- Au8Sn2Si [C2/m, No. 12]: r2SCAN width of hyperbolic range 0.00 eV, mean interband ε2 from 800 to 2500 nm 60
- Sc3PdAl3Sn2 [P-62m]: r2SCAN states at Fermi level with spin-orbit coupling 0.45 per eV per atom